Calculations on the (010) surface of Ca5MgS6 (space group C2/m) (5.9 Å film) with LDA yield an electron affinity χ of 2.81 eV.